First-principles data

Calculations on a (101̄3) slab of Ga1 Y1 Zn1 [P6₃/mmc] with r2SCAN+rVV10 yield a surface energy of 1.48 J m-2.

Calculations on a (001) slab of Al3 Ba1 Ir3 [P4/nmm] with r2SCAN yield a surface energy of 0.18 J m-2.

With r2SCAN+rVV10, we obtain for the (100) surface of ThRh3 [Pm-3m] a surface energy of 2.43 J m-2.

With r2SCAN, we obtain for a (211) slab of Ge1 Th2 [I4/mcm] a surface energy of 1.33 J m-2.